Calculated properties

crystal & symmetry & system & method & remark & result \\
\hline
CuAu-type In0.5Ga0.5As & - & Ga monovacancy (V_Ga), net spin 1 μB at charge -2 and 0 μB at charge -3 & DFT (r2SCAN) & one charge would lose its carrier to a band & mass-weighted displacement ΔQ between the charge states (-2/-3) 2.42 amu^½ Å; largest displacement of an atom between the charge states (-2/-3) 0.13 Å \\
alpha-Al2O3 & R-3c & interstitial H, net spin 1 μB at charge 0 and 0 μB at charge -1 & hybrid DFT (HSE06) & one charge is never the lowest (negative U) & mass-weighted displacement ΔQ between the charge states (0/-1) 2.53 amu^½ Å; largest displacement of an atom between the charge states (0/-1) 0.28 Å \\
beta-silicon nitride & P63/m, No. 176 & Sb substituting for N (Sb_N), on the N site with 3 Si neighbours at a mean 1.74 Å, net spin 0 μB at charge -2 and 1 μB at charge -3 & hybrid DFT (HSE06) & it has rearranged away from the named sites; one charge is never the lowest (negative U) & mass-weighted displacement ΔQ between the charge states (-2/-3) 4.51 amu^½ Å; largest displacement of an atom between the charge states (-2/-3) 0.34 Å \\
bixbyite indium oxide & Ia-3, No. 206 & S substituting for O (S_O), net spin 0 μB at charge +2 and 1 μB at charge +1 & DFT (r2SCAN) & one charge is never the lowest (negative U) & mass-weighted displacement ΔQ between the charge states (+2/+1) 5.37 amu^½ Å; largest displacement of an atom between the charge states (+2/+1) 0.47 Å \\
monoclinic hafnium oxide & - & As substituting for O (As_O), on the O site with 3 Hf neighbours at a mean 2.08 Å, net spin 0 μB at charge +5 and 1 μB at charge +4, in a metastable form at charge +4 & hybrid DFT (HSE06) & it has rearranged away from the named sites; one charge is never the lowest (negative U) & mass-weighted displacement ΔQ between the charge states (+5/+4) 6.15 amu^½ Å; largest displacement of an atom between the charge states (+5/+4) 0.48 Å \\
Si substituting for C close to the interface between SiO2 and 4H-SiC(11-20) & - & 2.0 Å into the 4H-SiC from interface 2, at a site bonded to 4 Si & hybrid DFT (HSE06) & one site in one model; includes a wider rearrangement of the stack; not converged with the cell's size; its depth differs with its charge; this method missed its lab check; includes rebonding & mass-weighted displacement ΔQ between the charge states (+2/0) 23.1 amu^½ Å \\
InGaZnO4 (IGZO) & P2/m, No. 10 & S substituting for O (S_O), with its cations ordered, on the O site with 1 Ga + 3 In neighbours at a mean 2.15 Å, net spin 0 μB at charge +6 and 1 μB at charge +5, in a metastable form at charge +6 & DFT (r2SCAN) & it has rearranged away from the named sites; the same atoms are lower as another defect; one charge is never the lowest (negative U); an unsure charge correction & mass-weighted displacement ΔQ between the charge states (+6/+5) 5.41 amu^½ Å; largest displacement of an atom between the charge states (+6/+5) 0.43 Å \\
4H-SiC & P63mc & Mn on Si's site, on the hexagonal site of Si, net spin 4 μB at charge -1 and 5 μB at charge -2 & DFT (r2SCAN) & - & mass-weighted displacement ΔQ between the charge states (-1/-2) 0.70 amu^½ Å; largest displacement of an atom between the charge states (-1/-2) 0.07 Å \\